Computed values

compound; symmetry; method; result
Na2TeCl5; Cmcm; r2SCAN+rVV10; "colour parameter L* 68; redness (a*) -5; CIE 1976 b* coordinate 15; chroma C* 16"
Ag₂Zn intermetallic; C2/m; r²SCAN; "colour parameter L* 93; redness (a*) 0.00; CIE 1976 b* coordinate 15; chroma C* 15"
TaPd₂ intermetallic; Immm; r²SCAN; "modulus of rigidity (G) 77.9 GPa; E 210 GPa; negative ratio of transverse to axial strain 0.34; crystallographic density Dx 14 g cm⁻³; modulus of hydrostatic compression 223 GPa; universal anisotropy factor AU 1.7"
TaAl3; Pmmn; r²SCAN; "real relative permittivity (n² − k²) at 633 nm 20; ε2 at 633 nm 27"